Simulation summary

When Si₁₀B₂₀N₃₀H₄₀ glass (ρ = 1.727 g/cm³) is calculated with r²SCAN (remark: a learned potential made the glass), the static relative permittivity is 4.79. When 91.3GeO₂-8.7Al₂O₃ glass (mol%) is calculated with r2SCAN with HSE06's shift (remark: a learned potential made the glass), the calculated Tauc optical gap is 4.58 eV and the n at 633 nm is 1.643. When Co₄₀Fe₃₄B₂₀Ta₆ glass is calculated with r²SCAN (remark: a learned potential made the glass), the density is 8.785 g/cm³, the average atomic coordination is 12.3, the bond length (mean) is 2.466 Å and the formation energy is -0.00941 eV per atom. We ran r2SCAN with HSE06's shift on Ge₁₁Se₈₉ glass (remark: a learned potential made the glass) and found that its n at 1550 nm is 2.549.